(11-20)-oriented BaSrAg2Zn2 surface (space group P-3m1), 6.9 Å film / PET-OMAD-S (machine-learned potential) / E_surf 0.64 J/m2
GaAl4P2As3 (space group I-4m2) / PBEsol / polycrystalline transverse sound velocity 3.482 km s⁻¹ / Debye temperature from elastic constants 412.8 K